DFT results

| Formula | Space group | Theory | Mean Ir-site bond distance (CN = 7) [Å] |
|---|---|---|---|
| CrIr2Te4 | C2/m | DFT (PBEsol) | 2.691 |